Q: What does r²SCAN give for Hᵢ in Pt₃InGa₅ (#44)?
A: The binding energy (BE) of one additional H atom is -0.72 eV, the relaxation volume of one H interstitial is 2.9 Å^3 and the change in total magnetic moment of the cell on adding one H atom is 0.00 μ_B.